Computed values

| formula | case | functional | remark | result |
|---|---|---|---|---|
| amorphous SiO₂ with 4.1 OH groups/nm² | N atom (in C11H24HfN3; bonded to H, 2 C and Hf; donating an H bond to O) of reacted HfCp(NMe2)3 (turned into C11H24HfN3 (with H from the slab, on O)), coverage 0.69 per nm² | HSE06 ΔSCF on r2SCAN+rVV10 geometries | not checked against measurements; one small patch, and a learned potential made the glass; the surface is metastable, as it has a lower form; other products may be lower | core-level shift of N 1s, referenced to N bonded to 2 C and Hf in isolated HfCp(NMe2)3, mean of 3 such atoms 2.24 eV |
| baddeleyite-type hafnium oxide | N atom occupying an O lattice site neighboring a Sr atom occupying a Hf lattice site, charge -1, on the O site with 3 Hf at 2.04 to 2.14 Å, atom: N with 1 O at 1.54 Å, 3 Hf at 2.05 to 2.56 Å and 1 Sr at 2.68 Å, part of the defect | r2SCAN ΔSCF | such values missed their lab check | N 1s XPS chemical shift vs. N on the O site (q = -1) 2.65 eV; N 1s BE shift due to initial-state effects, relative to the N-on-O defect at q = -1 2.27 eV; final-state relaxation contribution to the N 1s BE shift (reference: N on the O sublattice at charge -1) 0.38 eV |